Calculated properties

r2SCAN meta-GGA predicts that the Pb16PdZr15O48 (01-12) surface (R3) (remark: may be polar) has a surface energy of 0.98 J m⁻².
r2SCAN+U gives the NaLi3MoO5 (11-1) surface (P-1) a surface energy of 0.57 J m⁻².
r2SCAN meta-GGA predicts that the (331) surface of pyrochlore Lu2Ti2O7 (Fd-3m) has a surface energy of 1.23 J m⁻².
r2SCAN+rVV10 predicts that the (110) surface of P4O6 (P21/m) has a surface energy of 0.07 J m⁻².
r2SCAN+U+rVV10 gives the Ti2O3F2 (001) surface (Cmmm) (remark: may be polar) a surface energy of 2.02 J m⁻².
r2SCAN meta-GGA gives the MgNiIr4Zn2 (001) surface (Pmn21) (NM calculation) a surface energy of 1.84 J m⁻².
r2SCAN meta-GGA predicts that the MnGa3Nb11WO36 (110) surface (P1) has a surface energy of 0.92 J m⁻².
r2SCAN meta-GGA predicts that the (0001) surface of Si2O(BO3)2 (P321) has a surface energy of 0.88 J m⁻².